Computed values

ReW2Mo (Ama2, no. 40) was studied in GGA-PBEsol, where its mean atomic volume equals 15.5 Å^3/atom.
Within GGA-PBEsol, Al2InP2As (P3m1, no. 156) is found to have a mean atomic volume of 22.9 Å^3/atom.